InAl6Sb3As4 (C2/m, monoclinic) by r²SCAN -> distance from aluminum to the closest atom in its first coordination shell 2.555 Å, longest center-to-vertex distance in the Al coordination polyhedron 3.015 Å
Al3PAsSb (Cm, monoclinic) by HSE06 -> distance from aluminum to the closest atom in its first coordination shell 2.364 Å, longest center-to-vertex distance in the Al coordination polyhedron 2.637 Å
GaAl5P5As (Cm, monoclinic) by r²SCAN -> distance from aluminum to the closest atom in its first coordination shell 2.366 Å, longest center-to-vertex distance in the Al coordination polyhedron 2.435 Å
ordered ZnGa0.5Al0.5 (C2/m, monoclinic) by r²SCAN -> distance from aluminum to the closest atom in its first coordination shell 2.775 Å, longest center-to-vertex distance in the Al coordination polyhedron 2.812 Å
InGaAlN3 (Cm) by r²SCAN -> distance from aluminum to the closest atom in its first coordination shell 1.878 Å, longest center-to-vertex distance in the Al coordination polyhedron 1.919 Å
NaAlSe2 (C2/c, monoclinic) by HSE06 -> distance from aluminum to the closest atom in its first coordination shell 2.398 Å, longest center-to-vertex distance in the Al coordination polyhedron 2.402 Å
ordered AlSi0.25Ge0.75P (Cm, monoclinic) by r²SCAN -> distance from aluminum to the closest atom in its first coordination shell 2.365 Å, longest center-to-vertex distance in the Al coordination polyhedron 2.498 Å
In4Al3P6Sb (Cm, monoclinic) by HSE06 -> distance from aluminum to the closest atom in its first coordination shell 2.365 Å, longest center-to-vertex distance in the Al coordination polyhedron 2.603 Å